{"formula": "all-amorphous HfO2-on-Al2O3 stack", "case": "O atom (bonded to 3 Al at 1.74 to 1.85 Å; 2.4 Å from the defect's centre; 3.0 Å into the amorphous Al2O3 from the interface) at an O vacancy (charge 0; 1.9 Å into the amorphous Al2O3 from the interface) in a stack", "xc": "PBEsol ΔSCF on HSE06 geometries", "remark": "atoms' shifts narrowly missed their lab check; one small model of the interface; the band offset between the layers probably has the wrong sign", "O 1s XPS peak shift toward higher binding energy from the average position inside the amorphous HfO2 before the defect is introduced [eV]": 0.72, "initial-state O 1s CLS vs. the mean line of the defect-free a-HfO2 interior [eV]": -0.23, "final-state term in ΔEB(O 1s), taking the interior mean of the defect-free amorphous HfO2 as zero [eV]": 0.95}
{"formula": "gas-phase dissociation CF3C≡CF⁻ → CF3CC + F⁻", "case": "parent molecule: tetrafluoropropyne", "xc": "ωB97M-V//ωB97X-D3(BJ)", "remark": "not checked against measurements", "energy change on dissociation at 0 K [eV]": 3.28}
{"formula": "splitting of adsorbed CH2NH2 into adsorbed CH2NH and one hydrogen adatom on the silicon-terminated (210) face of TiSi (axis lengths b < c < a)", "xc": "harmonic transition-state theory on rev-vdW-DF2", "remark": "this method missed its lab check on barriers", "log10 kf(200 °C) in s⁻¹": 3.2, "log10 kf(300 °C) in s⁻¹": 4.9, "log10 kf(400 °C) in s⁻¹": 6.2, "base-10 logarithm of the per-site reverse rate constant in s⁻¹ at 300 °C and unit coverages": 3.7}
{"formula": "Al(hfac) adsorbed on Rh(111)", "case": "hfac: hexafluoroacetylacetonate", "xc": "optB88-vdW//rev-vdW-DF2", "remark": "the same calculation in rev-vdW-DF2 missed its lab check", "formation energy relative to Al(s), H2O(g), CH4(g), HF(g) and H2(g) [eV]": 5.54}
{"formula": "the reaction Al(N(CH3)2)I2* → Al(N(CH3)2)I* + I* on Al-terminated Al3Ti(110)", "xc": "r2SCAN+rVV10//rev-vdW-DF2", "remark": "the same calculation in rev-vdW-DF2 missed its lab check", "energy barrier for the surface reaction from the adsorbed initial state [eV]": 0.06, "transition-state energy relative to the gas-phase reactant [eV]": -2.74}
{"formula": "dehydrated surface of amorphous SiO2 bearing strained, exposed Si centers and 1.4 free OH groups per square nanometer", "case": "reaction Ge2H6 → Ge2H5* + H* (with the H going to the surface's O, opening one of the surface's Si-O bonds), in-plane cell area 1.45 nm², pressure of the gas 10 Pa", "xc": "transition-state theory on r2SCAN+rVV10", "remark": "this method missed its lab check on sticking probabilities; one patch of a glass that a learned potential made; the slab has a lower form", "Ea(from adsorbed state, 250 °C) in the Arrhenius rate law [eV]": 1.27, "base-10 logarithm of the Arrhenius A factor for reaction from the adsorbed precursor state in s⁻¹ at 250 °C": 12.8, "log10 of the rate constant from the adsorbed state in s⁻¹ at 250 °C": 0.6, "decadic logarithm of the reverse reaction rate constant, k in s⁻¹, at 250 °C": -5.6, "log10 of the reaction probability at 250 °C": -11.4}
{"formula": "[VOF4(H2O)]⁻ = [VOF4(OH)]²⁻ + H⁺ (aqueous)", "xc": "ωB97M-V/C-PCM//B3LYP-D4 with no outer waters and a literature proton hydration energy", "remark": "the same calculation in ωB97M-V/SMD missed its lab check", "dissociation constant (pKa, 25 °C)": 13.8}
{"formula": "bixbyite In2O3", "sg": "Ia-3", "case": "C on O's site next to interstitial H, charge -1, C1 symmetry", "xc": "RPBE at r2SCAN's lattice", "length of the defect's H-C bond [angstrom]": 1.099}
{"formula": "clean TiN(100)", "case": "reaction Ru(dmbd)(CO)3 → Ru(CO)3* + dmbd* (Ru(dmbd)(CO)3 = tricarbonyl(2,3-dimethylbutadiene)ruthenium) at a full inhibitor layer of butylphosphonic acid (bound by BuPO3H2 → PC4H10O3* + ½ H2; 5.6 per nm²), less one molecule per cell,, in-plane cell area 1.78 nm², pressure of the gas 10 Pa", "xc": "transition-state theory on optB88-vdW//r2SCAN+rVV10", "remark": "not checked against measurements; a surface atom is drawn up, over an unknown barrier; from a constrained structure, not a true saddle; its electronic state is in doubt; the top may be a constrained point on the way into the layer; with estimated vibrations", "log10 of the rate constant from the adsorbed state in s⁻¹ at 250 °C": -65.7}
{"formula": "pristine (111) facet of Cu", "case": "ordered monolayer of the alkyne C8H6 (R-C≡CH → RCC* + ½ H2, R = phenyl), 5.21 molecules per square nanometre, with 2 in the computational cell", "xc": "optB88-vdW on rev-vdW-DF2 geometries", "remark": "not checked against measurements; noisy by about 0.05 eV", "bare-surface work function Φ0 [eV]": 5.08}
{"formula": "the reaction CH2C(CH)N* → CH2CCH* + N* on Al-terminated θ-CuAl2(001)", "xc": "harmonic transition-state theory on RPBE//rev-vdW-DF2", "remark": "the surface itself rearranges", "log10 kf(200 °C) in s⁻¹": -0.3, "log10 kf(300 °C) in s⁻¹": 2.2, "log10 kf(400 °C) in s⁻¹": 3.9}
{"formula": "Ru(EtCp)(dmpd) adsorbed on Ru(0001) precovered with 0.6 dmpd per nm²", "case": "1.59 nm² cell, dmpd: 2,4-dimethylpentadienyl", "xc": "optB88-vdW//rev-vdW-DF2", "remark": "the same calculation in rev-vdW-DF2 missed its lab check on clean surfaces; it binds differently on the clean surface", "change in adsorbate binding energy from the clean surface (positive = weakened, negative = strengthened) [eV]": 0.16}
{"formula": "3C-SiC", "sg": "F-43m", "case": "P on Si's site, charge +1, no free-carrier scattering", "xc": "HSE06 (partly with r2SCAN force constants) + T-matrix and Boltzmann transport", "remark": "the same calculation in r2SCAN missed its lab check on dopants that give free carriers; the defect's scattering is probably a little low", "defect concentration for a 10% reduction in lattice thermal conductivity at 300 K [cm⁻³]": 2.2e+20}
{"formula": "BaPd4B", "sg": "Pnma, no. 62", "case": "geometry optimized at the r²SCAN level, axis convention b < a < c", "xc": "r2SCAN with spin–orbit coupling", "ρλ along the a axis at constant λ [×10⁻¹⁶ Ω m²]": 19.4, "(ρ₀λ)_b, constant mean free path [×10⁻¹⁶ Ω m²]": 34.9, "ρλ along the c axis at constant λ [×10⁻¹⁶ Ω m²]": 61.9, "ρλ (constant λ, from direction-averaged σ) [×10⁻¹⁶ Ω m²]": 31.1}
{"formula": "Al3Sc", "sg": "Pm-3m", "case": "Co migration by the vacancy mechanism, on Al's site, paired with a vacancy of Al", "xc": "PBEsol on r2SCAN geometries", "remark": "the same calculation in r2SCAN missed its lab check", "activation energy of diffusion at a fixed vacancy concentration [eV]": 1.58}
{"formula": "zircon-type HfSiO4", "case": "B substituting for Si (BSi), charge -1, D2d symmetry, local vibrational mode: the 3rd highest of 3, mostly of atoms other than the defect's B, in a phonon gap", "xc": "RPBE at r2SCAN's lattice", "remark": "its lab check passed, but had no case like this", "ω_harm [1/cm]": 746}
{"formula": "amorphous Al2O3 surface with 7.2 OH nm⁻²", "case": "etch step *Al + *OH + HBr(g) → *Al-Br + H2O(g) (HBr turning OH into H2O), 1.11 nm² supercell", "xc": "r2SCAN+rVV10", "remark": "one patch of a glass that a learned potential made; other bonds change too; the saddle covers only a later part of the step; the surface is metastable, as it has a lower form", "aluminum-bromine distance in the transition-state geometry, for the bond that forms [angstrom]": 3.05, "oxygen-hydrogen distance in the transition-state geometry, for the bond that forms [angstrom]": 0.99, "bromine-hydrogen distance in the transition-state geometry, for the bond that breaks [angstrom]": 2.27, "oxygen-aluminum distance in the transition-state geometry, for the bond that breaks [angstrom]": 1.86, "lower bound on the imaginary frequency of the transition state [1/cm]": 31}
{"formula": "substrate-free brookite-type TiO2 film ((111) orientation, 5 cation layers)", "case": "Miller indices referred to a 9.2 × 5.4 × 5.1 Å cell, clean surface", "xc": "one-shot HSE06 on r2SCAN+rVV10 orbitals and geometries", "remark": "not checked against measurements", "γ_surf (mean of both faces) [J/m^2]": 0.87}
{"formula": "one hafnium atom on an unsupported, defect-free monolayer of 1H-WSe2", "xc": "r2SCAN+rVV10", "remark": "not checked against measurements; the highest hop lies on one face, not in the crossing; assumes that the spin changes freely; a lower state that displaces an atom of the sheet isn't counted", "cross-layer diffusion barrier from the global-minimum site [eV]": 1.46}
{"formula": "monoclinic (P21/c) Hf0.5Zr0.5O2 with Y on 12.5% of the cation sites and compensating vacancies on 3.12% of the O sites", "case": "stress-free, one quasi-random Hf14Zr14Y4O62 cell", "xc": "DFT-LDA", "shortest pseudocubic lattice parameter [angstrom]": 5.118, "median of the three pseudocubic lattice parameters [angstrom]": 5.170, "longest pseudocubic lattice parameter [angstrom]": 5.262}
{"formula": "Mo_W in WSi2(112) (tetragonal, Si-terminated, site depth 3.1 Å)", "xc": "r2SCAN+rVV10 on rescaled rev-vdW-DF2 geometries", "remark": "the same calculation in rev-vdW-DF2 missed its lab check on pure metals", "substitution energy of Mo for W relative to bulk Mo and bulk W [eV]": -0.54, "segregation energy E_seg with respect to the same type of site at a depth of 5.1 Å (negative if this site is favoured) [eV]": -0.01}
{"formula": "Si(100)-(2×1), with one OH and one H on each dimer, and every OH on the same side of the row", "case": "Cl atom (bonded to Si of the surface) of reacted ClF3 (split into Cl (on Si) and 3 × F (on Si)), coverage 0.85 per nm²", "xc": "r2SCAN+rVV10", "remark": "other products may be lower", "interatomic distance of the Cl-Si bond (adsorbate to substrate) [angstrom]": 2.03, "vertical position with respect to the top non-H surface atom prior to adsorption [angstrom]": 0.9}
{"formula": "gas-phase dissociative ionization e⁻ + Mo(CO)3(PMe3) → Mo(CO)3 + PMe3⁺ + 2 e⁻", "xc": "PBE0-D3(BJ)//ωB97X-D3(BJ)", "remark": "not checked against measurements", "thermochemical threshold Eth(0 K) [eV]": 9.43}
{"formula": "LiAg2Ge", "sg": "Fm-3m", "xc": "r2SCAN meta-GGA", "remark": "not checked against measurements", "squared Drude plasma energy [eV²]": 45.3}